First-principles data

| Compound | Symmetry | Method | Calculated E$_{gap}$ [eV] |
|---|---|---|---|
| cubic Th$_{2}$HgTe | Fm$\bar{3}$m | DFT-HSE06 | 0.00 |
| RbAl9Ti2O18 | P-3m1 | DFT-HSE06 | 6.02 |